DFT results

At the HSE06 hybrid DFT level, monoclinic La2MnNiO6 (010) [P21/c, #14] (film 5.4 angstroms in thickness) shows a largest spin moment on one atom of 2.684 μB.
At the HSEsol level, Hf2Ti3VN6 [Pm] shows a largest spin moment on one atom of 1.968 μB.
According to GGA-PBEsol, Ta at the La position (Ta_La) in rhombohedral lanthanum gallate [R-3c, #167] (1 of 8 replaced) (remark: doubtful: the result may have an error that comes from the set-up or the analysis) has a largest spin moment on one atom of 0.791 μB.
At the r²SCAN+D3(BJ) level, a neutral vacant Cl site (Va_Cl) in trigonal CsScCdCl6 [P312, #149] (27-atom supercell) (remark: doubtful: the cell's symmetry or starting geometry may have kept it from a lower structure) shows a largest spin moment on one atom of 0.308 μB.